With r2SCAN meta-GGA, we obtain for Mo5Nb4Ti (P4/mmm) a formation enthalpy of -0.10 eV/atom.